Calculated properties

formula & case & functional & E$_{vac}$ − E$_{VBM}$ [eV] \\
\hline
defect chalcopyrite ZnGa$_2$Te$_4$ (110) surface & half a layer of GaTe$_2$ termination above Te, from the bulk band edges & DFT-HSE06 & 5.90 \\